Compound, Case, Method, Remark, Result
low-density amorphous InGaZnO4 (4.75 g/cm³), "O atom (neighbours Ga at 1.87 Å (which has 5 O), Ga at 1.87 Å (4 O), Ga at 1.96 Å (5 O)), defect-free, melt-quenched sample 7, broadened by 1 eV, energy scale aligned to the experimental peak of ZnO", r2SCAN with half a core hole, not checked against measurements; a learned potential made the glass, O K-edge absorption intensity at the top of peak 1 of 2 (as a cross section) 1.30 Mb; oxygen K-edge photoabsorption cross section at peak 2 of 2 1.27 Mb
amorphous indium-zinc oxide (2:1 In:Zn), "O atom (neighbours Zn at 1.94 Å (which has 4 O), In at 2.11 Å (6 O), In at 2.15 Å (5 O)), defect-free, melt-quenched sample 3, broadened by 1 eV, energy scale aligned to the experimental peak of ZnO", LAK with a full core hole on r2SCAN geometries, not checked against measurements; a learned potential made the glass, O K-edge absorption intensity at the top of peak 1 of 2 (as a cross section) 0.79 Mb; oxygen K-edge photoabsorption cross section at peak 2 of 2 0.74 Mb
amorphous In-Ga oxide (In:Ga = 2:1), "O atom (neighbours In at 2.08 Å (which has 5 O), In at 2.10 Å (6 O), In at 2.24 Å (6 O); 2.49 Å from the defect) at an O vacancy (charge 0; the missing O was bonded to 4 In; nearest metals In at 1.9 Å, In at 2.1 Å, In at 2.2 Å, In at 2.6 Å and In at 3.6 Å), 1 eV broadening, energy scale calibrated to ZnO's measured peak", r2SCAN with half a core hole, not checked against measurements; a learned potential made the glass; it may ionize in a larger cell, O K-edge absorption intensity at the top of peak 1 of 3 (as a cross section) 1.22 Mb; oxygen K-edge photoabsorption cross section at peak 2 of 3 0.74 Mb; O K-edge NEXAFS cross section at the 3rd of 3 maxima 0.73 Mb